Calculated properties

Crystal & Symmetry & Method & Result \\
\hline
BiLiO$_3$ & R$\bar{3}$ & DFT-r2SCAN & density 7.05 g/cm³; energy above competing phases 47 meV/atom; cohesive energy 3.77 eV/atom \\
KNaBi4V2O12 & P1 & r2SCAN+rVV10 & density 6.27 g/cm³; energy above competing phases 35 meV/atom; cohesive energy 4.76 eV/atom \\
Mo$_2$NiO$_7$ & P$\bar{1}$ & r2SCAN+U+rVV10 & density 5.09 g/cm³; energy above competing phases 26 meV/atom \\
Ga$_2$BeTe$_2$ & R$\bar{3}$m & r2SCAN+rVV10 & density 5.21 g/cm³; energy above competing phases 162 meV/atom; cohesive energy 3.18 eV/atom; states at Fermi level 0.37 per eV per atom \\